ZnO (P63mc) at a doping level of 1.2×10²¹ cm⁻³ (2.78% substitution of Zn by Ge), periodic neutral impurities, r2SCAN lattice of the undoped host, spin-orbit coupling neglected
functional: HSE06 on r2SCAN geometries
remark: not checked against measurements
E_F − E_C (rigid-band approximation, undoped host at the same electron concentration): 1.663 eV
Fermi-level DOS of the undoped crystal in the rigid-band approximation (RBA) at the same electron density n: 2.9e+21 per eV per cm³

3C polytype of SiC (F-43m) in which phosphorus substitutes for 0.926% of the silicon atoms (4.5×10²⁰ dopants per cm³), periodic neutral impurities, r2SCAN lattice of the undoped host, spin-orbit coupling neglected
functional: TASK on r2SCAN geometries
remark: not checked against measurements
E_F − E_C (rigid-band approximation, undoped host at the same electron concentration): 0.324 eV
Fermi-level DOS of the undoped crystal in the rigid-band approximation (RBA) at the same electron density n: 2.2e+21 per eV per cm³

heavily doped Ge (Fd-3m) with As substituting for 1.56% of the host atoms (6.8×10²⁰ cm⁻³), neutral dopants arranged periodically, fixed undoped r2SCAN cell, without spin-orbit interaction, E_c evaluated at L
functional: r2SCAN meta-GGA
remark: not checked against measurements
E_F − E_C (rigid-band approximation, undoped host at the same electron concentration): 0.409 eV
Fermi-level DOS of the undoped crystal in the rigid-band approximation (RBA) at the same electron density n: 4.4e+21 per eV per cm³

3C-SiC:Te (F-43m, [Te] = 3.0×10²¹ cm⁻³, 6.25% of C sites), periodic neutral impurities, r2SCAN lattice of the undoped host, spin-orbit coupling neglected
functional: HSE06 on r2SCAN geometries
remark: not checked against measurements
Fermi level referenced to the CBM in the charged, jellium-compensated undoped cell with as many conduction electrons: 1.521 eV